{"formula": "rhombohedral Sn2Se3", "sg": "R-3c, rhombohedral", "case": "(0001) surface plane, film 6.5 angstroms in thickness", "xc": "r2SCAN+D3(BJ)", "E_vac − E_VBM [eV]": 5.2}
{"formula": "Pb3S2Br2", "case": "(001)-oriented slab, ≈8-Å-thick layer with the outermost Br substituted by Cl, indices in the ordered crystal's lattice basis", "xc": "MS-B86bl", "E_vac − E_VBM [eV]": 5.3}
{"formula": "Ca4BiTe2Br", "sg": "I4/mmm", "case": "(100) surface, 6.3 Å film", "xc": "HSE", "E_vac − E_VBM [eV]": 4.7}
{"formula": "rhombohedral ordered Ga0.5Al0.5P", "sg": "R-3m, rhombohedral", "case": "(11-20) surface plane, film 7.7 angstroms in thickness", "xc": "DFT-LDA", "E_vac − E_VBM [eV]": 5.3}
{"formula": "rhombohedral Pb4SSe2Te", "sg": "R3m, rhombohedral", "case": "(11-20) surface plane, film 6.5 angstroms in thickness", "xc": "GGA-PBEsol", "E_vac − E_VBM [eV]": 4.6}
{"formula": "monoclinic AuPS2", "sg": "Pm, monoclinic", "case": "free-standing 2D crystal, 1L", "xc": "rev-vdW-DF2", "remark": "doubtful", "E_vac − E_VBM [eV]": 5.0}
{"formula": "Rb2NaMnF6", "case": "(100)-oriented slab, around 12 Å in thickness", "xc": "HSE12", "E_vac − E_VBM [eV]": 7.8}
{"formula": "CaBi2S4", "case": "free-standing 2D crystal", "xc": "WC", "E_vac − E_VBM [eV]": 6.5}
{"formula": "Sr2P", "sg": "R-3m", "case": "(11-20) surface, 8.8 Å film", "xc": "r2SCAN+SOC", "E_vac − E_VBM [eV]": 2.5}
{"formula": "rhombohedral In2Te3", "sg": "R-3c, rhombohedral", "case": "(10-11) surface plane, film 9.2 angstroms in thickness", "xc": "r²SCAN", "E_vac − E_VBM [eV]": 5.6}
{"formula": "rhombohedral Bi2S2Se", "sg": "R-3m, rhombohedral", "case": "free-standing 2D crystal, 1L", "xc": "N12-SX", "E_vac − E_VBM [eV]": 6.8}
{"formula": "Ga2NP", "sg": "Cm", "case": "(010) surface, 7.0 Å film", "xc": "GGA-PBEsol", "E_vac − E_VBM [eV]": 5.0}